Simulation summary

1. La₃IrPd₂Sn₃ intermetallic (P6̄2m): r2SCAN electrons per atom (filled shells, La 5d) 2.1, band centre from the Fermi level (filled shells, La 5d) -2.33 eV, electrons per atom (filled shells, La 4f) 0.2, band centre from the Fermi level (filled shells, La 4f) -1.75 eV, electrons per atom (filled shells, Ir 5d) 8.1, band centre from the Fermi level (filled shells, Ir 5d) -2.46 eV
2. palladium copper silicide (PdCu₄Si) (C2/m): r2SCAN elastic constant (C46) 14.5 GPa
3. La5Ni2Cu5 (C2/m): r2SCAN absorption of a small sphere in water (400 to 700 nm) 21 μm²/μm³, absorption of a small sphere in water (700 to 1350 nm) 5.1 μm²/μm³
4. Fe₅Pt₃ intermetallic (Cmmm): r2SCAN mean Bader basin volume (Fe) 10.7 Å³, mean Bader basin volume (Pt) 18.3 Å³
5. lead cobalt platinum oxide (PbCoPtO₆) (P3̄1c): r2SCAN+U site moments (Co) 0.05 μB, site moments (Pt) 0.23 μB, site moments (O) 0.11 μB
6. CaLaNiCu intermetallic (Amm2): r2SCAN resistivity times mean free path along worst axis 23.9 ×10⁻¹⁶ Ω m²
7. TeSe₂ (R3̄m): r2SCAN+rVV10 shear modulus 14.9 GPa, Young's modulus 38.2 GPa, Poisson ratio 0.29, density 5.64 g/cm³, hydrostatic bulk modulus 26.6 GPa, universal anisotropy index 3.0
8. cesium strontium zinc chloride (Cs₂SrZnCl₆) (Fm3̄m): r2SCAN+rVV10 nearest neighbours (Zn–Cl) 2.45 Å, nearest neighbours (Sr–Cl) 2.82 Å, nearest neighbours (Cs–Cl) 3.73 Å